Calculated properties

amorphous InGaZnO₄ generated with a cooling rate of 3 K/ps, O atom (bonded to 3 In and 1 Zn; 3.45 Å from the defect) at interstitial H (charge +1; as a hydroxyl; nearest metals Zn at 2.4 Å, Zn at 2.5 Å, In at 2.6 Å, Ga at 2.9 Å and In at 3.0 Å)
functional: r2SCAN
remark: not checked against measurements; a learned potential made the glass; includes a lasting rearrangement of the glass; without the cell's charged background, about 0.2 eV higher per unit of positive charge; with the core hole its sign may differ
initial-state O 1s binding-energy shift (relative to its element's mean in the defect-free film): -0.10 eV
initial-state O 1s binding-energy shift (relative to the same atom without the defect): 0.13 eV